Within r2SCAN+rVV10, Rb2BaMgCl6 (#14) is found to have a Mg–Cl nearest-neighbor distance of 2.50 angstrom, a Ba–Cl nearest-neighbor distance of 3.00 angstrom and a Rb–Cl nearest-neighbor distance of 3.26 angstrom.
Within r2SCAN+rVV10, Ba2ScNpS6 (#14) is found to have a Sc–S nearest-neighbor distance of 2.55 angstrom, a Np–S nearest-neighbor distance of 2.59 angstrom and a Ba–S nearest-neighbor distance of 3.16 angstrom.
Within r²SCAN, La2MgAu3Ga4 (#115) is found to have an Au–Ga nearest-neighbor distance of 2.53 angstrom, a Mg–Ga nearest-neighbor distance of 2.69 angstrom and a La–Ga nearest-neighbor distance of 3.34 angstrom.
Within r2SCAN+rVV10, Cs6H3Br2Cl (C2/m) is found to have a Cs–H nearest-neighbor distance of 3.18 angstrom, a Cs–Cl nearest-neighbor distance of 3.46 angstrom and a Cs–Br nearest-neighbor distance of 3.53 angstrom.